PBEsol run on Nb2Ti3C4 (space group #12), boron substituting for carbon (next to 1 Nb and 5 Ti), 1-in-12 replacement finished: average DOS within approximately ±0.4 eV of the Fermi level = 0.346 states/eV per atom
r²SCAN run on TaHf7 (space group #229) finished: formation enthalpy = 0.22 eV atom⁻¹
PBEsol+SOC run on terbium dodecaboride (space group #225) finished: average DOS within approximately ±0.4 eV of the Fermi level = 0.386 states/eV per atom, maximum local spin moment = 5.710 Bohr magnetons, largest single-atom μ_orb (magnitude) = 1.243 Bohr magnetons
r²SCAN run on Zn2Cd3S2Se3 (space group #160) finished: hole conductivity effective mass (directional harmonic mean) = 0.361 m_0